Formula	Symmetry	System	Method	Remark	Principal component of A(⁶¹Ni) with the smallest absolute value [MHz]	Intermediate-magnitude principal value of the ⁶¹Ni hyperfine tensor [MHz]	⁶¹Ni A-tensor principal value of greatest magnitude [MHz]	⁶¹Ni core-polarisation contact hyperfine term [MHz]
MgO	Fm-3m	Ni replacing Mg, charge -1, spin 1/2, about D2h symmetry, nucleus: Ni with 6 O at 2.15 to 2.26 Å, part of the defect and with the most spin	HSE06	transition-metal guests' couplings missed their lab check; much of the isotropic part may be the PAW potential's error; the orbital term is left out, and may be large	-121	136	184	87.9